Simulation summary

- MoCrY2CSi2 [Cm], vanadium-for-Cr substitution, on 1 of 4 sublattice sites: DFT-r2SCAN cell length a 10.82 Å, b-axis lattice constant 3.772 Å, c 7.076 Å, mean shortest interatomic distance from the doping site 1.931 Å, per-atom volume change ΔV/V0 0.667 %
- (1 0 1) TaZrC2 surface [P4/nmm], 9.1 Å thin film: r2SCAN+SOC workfunction 3.94 eV
- (1 1 0) Sn4RhLa2 surface [Amm2], 6.5 Å thin film: HSE12s near-Fermi-level density of states (DOS, window half-width ≈ 0.2 eV) 0.276 states/eV per atom
- GaZnTiZr [I-4m2], Li_Ga, doped with 20% lithium: LAK near-Fermi-level density of states (DOS, window half-width ≈ 0.4 eV) 0.708 states/eV per atom
- Sc4InAlN6 [P3m1], Hg substituting for In, 1 in 4: DFT-r2SCAN calculated largest spacing between adjacent energy levels near the Fermi level 0.904 eV, calculated electronic gap between occupied and empty levels 0.000 eV
- Ga3Mn [P42/mnm]: DFT-PBEsol minimum optical phonon frequency ω_min at the Γ point (imaginary modes negative) 60.24 1/cm
- Ti3HfO8 [Cm]: evGW0@r2SCAN calculated largest spacing between adjacent energy levels near the Fermi level 4.446 eV, calculated electronic gap between occupied and empty levels 4.446 eV
- ZnHg3S2Se2 [Cmm2], Bi_Zn, on 1 of 4 sublattice sites: AM05 (remark: doubtful: it includes the strain energy of another functional's geometry) substitution energy E_sub 1.72 eV
- Sn2ZrS5Se [Cm], freestanding sheet, number of layers: 1: DFT (LDA) electron band mass 0.60 m_0
- Al6Cu2RuW [Amm2]: DFT-PBEsol E_form -0.19 eV atom⁻¹
- Cu2NiRh [C2/m]: BLYP calculated band-gap energy 0.00 eV
- InScTe3 [Cc], Mn_Sc, on 1 of 6 sublattice sites: DFT-HSE06 (remark: doubtful: it includes the strain energy of another functional's geometry) substitution energy E_sub 2.91 eV